First-principles data

formula & symmetry & system & functional & remark & defect formation enthalpy ΔH$_f$ [eV] \\
\hline
ScInGaN3 & P3m1 & neutral Sc vacancy (site 1 of 2), 36-atom cell, from the pure elements & DFT (r2SCAN) & - & 10.10 \\
GeSiTi & Fdd2 & neutral titanium vacancy, 36-atom cell, from the pure elements & DFT (r2SCAN) & - & 3.71 \\
Sc10Ge3Te3 & P-62m & neutral Sc-on-Te antisite, 32-atom cell, from the pure elements & DFT (PBEsol) & - & 3.49 \\
indium aluminum phosphide InAl$_2$P$_3$ & R3 & neutral phosphorus vacancy (site 3 of 4), 48-atom cell, from the pure elements & DFT (LDA) & doubtful: it includes the strain energy of another functional's geometry & 4.02 \\
Ti-Sn compound Ti$_8$Sn & I4/mmm & neutral titanium vacancy (next to 1 Sn and 11 Ti), 27-atom cell, Sn-rich & PET-OMAD-S (machine-learned potential) & - & 2.05 \\
Sc-Ta-Ru-Ir compound ScTaRuIr & F-43m & neutral scandium vacancy, 32-atom cell, from the pure elements & OFR2 & doubtful: it includes the strain energy of another functional's geometry & 2.24 \\
Ba2Pd3AgIn4 & C222 & neutral Pd vacancy (4-fold site), 30-atom cell, from the pure elements & hybrid DFT (HSE06) & doubtful: it includes the strain energy of another functional's geometry & 1.49 \\
copper indium tungsten oxide CuInW$_2$O$_8$ & P2 & neutral native tungsten interstitial, 24-atom cell, from the pure elements & DFT (LDA) & doubtful: it includes the strain energy of another functional's geometry & 2.14 \\